Calculated properties

| Compound | Symmetry | System | Method | Remark | Surface energy [J/m²] |
|---|---|---|---|---|---|
| Mo3Ir | Pm-3n | (310) surface | r2SCAN meta-GGA | - | 3.03 |
| (10-1)-oriented AlSiPN4 surface | P21/m | - | r2SCAN meta-GGA | - | 1.62 |
| (110)-oriented Cr4C3N surface | Fmm2 | spin polarisation off | r2SCAN meta-GGA | - | 3.65 |
| (112)-oriented Ac2Te3S2 surface | C2 | - | r2SCAN meta-GGA | may be polar | 0.41 |